First-principles data

Crystal, Space group, Case, Method, Remark, Result
the reaction Al(C2H5)2* → Al(C2H5)* + C2H5* on Al-terminated NiAl(100), -, -, rev-vdW-DF2, this method missed its lab check, activation barrier from the adsorbed reactant 0.10 eV
amorphous Si3N4 functionalized with NH2 (4.3/nm²) and NH (4.3/nm²), -, "etch step (*N)2SiF2 + HCl(g) → (*N)SiClF2 + *NH (HCl breaking the Si-N back bond; once the site has reacted with 1 HF), fourfold-coordinated Si, initially 1.59/1.60 Å from its F neighbors and 1.71/1.73 Å from its N neighbors, 1.71 Å bond dissociates, 1.16 nm² simulation cell", RPBE//r²SCAN+rVV10, "r2SCAN+rVV10 missed its lab check on barriers; a higher saddle may lie on the way; its edge-sharing tetrahedra may be unusually reactive; one patch of a glass that a learned potential made; one site of one small amorphous model; the saddle covers only a later part of the step; the saddle covers only part of the step; the saddle may be that of another motion; the surface is metastable, as it has a lower form", reverse barrier 0.88 eV
held-flat layered hexagonal AlN with 6.25% O substituting on the anion sublattice and 2.08% charge-compensating vacancies on the cation sublattice, -, "clamped to the wurtzite phase's (0001) plane at +2% biaxial strain, Al47N45O3 cell", HSE06 on r²SCAN+rVV10 geometries, not checked against measurements, energy relative to the wurtzite film 260.3 meV per formula unit
individual Ga atom on a free-standing 1H-WS2 monolayer in which O occupies one S site of the upper S plane, -, -, RPBE on r²SCAN+rVV10 geometries, not checked against measurements, barrier to pass through the sheet from where it lands (from above) 5.86 eV; barrier to pass through the sheet from where it lands (from below) 5.65 eV
"restructured, hydroxylated h-La2O3(0001) surface bearing OH, after uptake of 3.3 HCl molecules per nm²", -, "removal of one surface atom as H2O(g), 1.20 nm² surface cell", rev-vdW-DF2//r²SCAN+rVV10, "not checked against measurements; a rebuilt layer, which a real surface needn't reach; an upper bound", "removal energy (at the easiest site found, with any ligands taken from the surface) 1.71 eV"
clean amorphous InGaZnO4 surface, -, "band of the antisymmetric Al-C stretch of CH3 bonded to Al (mixed with the skeletal bend at Al bonded to two C and two O; one mode per cell) at the reacting site before the step AlMe2* → AlMe* + Me* (earlier: AlMe3 monomer dissociates at its bond to Me), cell area 1.2 nm²", PBEsol, "such values missed their lab check in r2SCAN+rVV10; one small patch, and a learned potential made the glass", harmonic wavenumber 653 cm-1
amorphous In-Ga-Zn oxide (In:Ga:Zn = 5:1:6), -, "In atom (bonded to 6 O; 2.66 Å from the defect) at an O vacancy with one H 3.7 Å away (charge -1; as H on metal; the missing O was bonded to 2 In and 2 Zn; the metals nearest to the vacant site are Zn at 1.8 Å, In at 2.0 Å, Zn at 2.3 Å, In at 2.7 Å and In at 3.4 Å)", r2SCAN, "not checked against measurements; a learned potential made the glass; it may ionize in a larger cell; metals trap two of the electrons, and in HSE06 such forms are almost never as stable as charge +1; without the cell's charged background, about 0.2 eV higher per unit of positive charge; with the core hole its sign may differ", initial-state In 1s binding-energy shift (relative to its element's mean in the defect-free film) 0.03 eV; initial-state In 1s binding-energy shift (relative to the same atom without the defect) -0.01 eV
interstitial Mo in amorphous La2Si2O7, -, "defect charge +4, energetically preferred site of each cell, arithmetic mean over cells", r2SCAN, a learned potential made the glass, Bader charge of Mo 2.20 e; net spin moment 2 μB
amorphous Al2O3 slab with an areal density of 7.2 OH per nm², -, "etch step *Al + *OH + HF(g) → *Al-F + H2O(g) (HF turning OH into H2O), 1.11 nm² surface cell", transition-state theory on RPBE//r²SCAN+rVV10, "not checked against measurements; a barrierless path may exist; one patch of a glass that a learned potential made; other bonds change too; the products lie above the transition state; the surface is metastable, as it has a lower form", "log10 of the rate of crossing the barrier in s⁻¹ (from the gas at 1 Torr, per free site, 600 °C) 1.7; log10 of the rate constant of crossing the barrier in s⁻¹ (from the adsorbed state, 25 °C) 3.9; log10 of the rate constant of crossing the barrier in s⁻¹ (from the adsorbed state, 250 °C) 7.2; log10 of the rate constant of crossing the barrier in s⁻¹ (from the adsorbed state, 600 °C) 8.9"
GaSb, -, "Ga-site vacancy, most stable geometry for each charge state", r2SCAN, not checked against measurements, transition level above valence band (-2/-3) 0.30 eV; pressure coefficient of the transition level's height above the valence band (-2/-3) 10 meV/GPa; pressure coefficient of the transition level's depth below the conduction band (-2/-3) 131 meV/GPa
Ge, -, "Cr on a lattice site, at the measured lattice, charge -1, spin 3/2, about C3v symmetry, nucleus: Ge with 3 Ge at 2.43 Å and 1 Cr at 2.45 Å, 2.45 Å from the atom with the most spin", PBEsol on HSE06 geometries, may be spin-contaminated; sensitive to the k-mesh; the isotropic part lacks core polarization, isotropic ⁷³Ge hyperfine coupling a 12.4 MHz; axial ⁷³Ge hyperfine coupling b (A∥ = a + 2b) 0.48 MHz
monoclinic Ga2O3, -, "Sn-on-Ga substitution paired with a Li-on-Ga substitution, charge +1, spin 1, on the Ga site with 4 O at a mean 1.84 Å and the Ga site with 6 O at a mean 2.00 Å, about Cs symmetry, nucleus: O with 3 Ga at 1.85 to 1.96 Å, 2.51 Å from the atom with the most spin, mean of 2 alike", r²SCAN on HSE06 geometries, -, quadrupole coupling eQVzz/h of ¹⁷O 3.14 MHz; net spin on the atom (in its Voronoi cell) 0.143 electrons
CO adsorbate on OCH3-modified α-cristobalite SiO2(101) (OCH3: 4.9 nm⁻²), -, "intact molecule, surface coverage 0.61 nm^-2", r²SCAN+rVV10, "at best metastable, as a reacted form is lower in r2SCAN+rVV10", shortest nonbonded distance from adsorbate C to surface O 2.93 Å; largest change in C-O bond length on adsorption 0.001 Å
HfN, Fm-3m, "freestanding 1.35-nm-thick (100)-oriented thin film, number of atomic layers N = 6", r2SCAN, this method missed its lab check on elements' work functions, work function 2.09 eV
"(111)-oriented CoSi2 with a bare surface ending in the atomic planes Si, Co, Si", -, "C atom (bonded to 3 H and N; C-N 1.45 Å; one of 2 alike) of intact adsorbed Ta(NMe2)5, coverage 0.91 × 10¹⁴ cm⁻²", r²SCAN ΔSCF on r²SCAN+rVV10 geometries, "not checked against measurements; at best metastable, as a reacted form is lower; the hole is probably overscreened in this small cell; a charge-transfer final state, so the main line may lie higher", "core-level C 1s binding-energy shift (relative to C bonded to 3 H and N in gaseous Ta(NMe2)5, after adding the adsorbate-free surface's work function) 1.51 eV"
Pt, Fm-3m, "under (110)[1-10] shear, all other stress components relaxed", r2SCAN, "a lower, probably false magnetic state was set aside; past the first instability in r2SCAN", strain energy (at 21% shear strain) 54.3 meV/atom; strain energy (at 22.8% shear strain) 61.5 meV/atom; strain energy (at 24.5% shear strain) 68.5 meV/atom